DFT results

When orthorhombic lithium nickel tin oxide LiNiSnO₄ [Imma] is calculated with PBE+U, the volume is 11 Å^3/atom.

We ran LDA on rhombohedral scandium gallium tungsten oxide Sc₃Ga₃WO₁₂ [R3] and found that its volume is 10 Å^3/atom.

We ran SevenNet-l3i5 (machine-learned potential) on rhombohedral vanadium tungsten nitride VW₂N₃ [R32] and found that its volume is 10 Å^3/atom.

When trigonal Ga₃Te₂S [P3̄m1] (P3̄m1 ordered phase, 17% dissimilar pairs) is calculated with PBEsol, the volume is 22 Å^3/atom.